Computed values

Calculations on Ti8O13 (C2/m) with r²SCAN (remark: the magnetic order is undecided) yield a maximum on-site magnetic moment of 0.26 μ_B, a magnetization of 0.07 T, an abs(P(E_F)) of 28 % and a min(E_non-FM) − E_FM of -1 meV per magnetic atom.